DFT results

compound & case & theory & remark & size of the quadrupole coupling C_Q of ²H (mean over 27 sites) [MHz] & size of the quadrupole coupling C_Q of ²H (lowest of 27 sites) [MHz] & size of the quadrupole coupling C_Q of ²H (highest of 27 sites) [MHz] & scatter (1σ) of the size of the quadrupole coupling C_Q of ²H (over 27 sites) [MHz] & size of the quadrupole coupling C_Q of ²H (mean over the 6 sites where its O is bonded to 1 In and 2 Zn) [MHz] & size of the quadrupole coupling C_Q of ²H (mean over the 19 sites where its O is bonded to 3 Zn) [MHz] \\
\hline
amorphous In-Zn oxide (In:Zn = 1:5) & hydroxyl's H at interstitial H (charge +1) & r²SCAN & such values missed their lab check, which had only other elements; a learned potential made the glass; some sites include a lasting rearrangement of the glass & 0.224 & 0.129 & 0.306 & 0.056 & 0.218 & 0.228 \\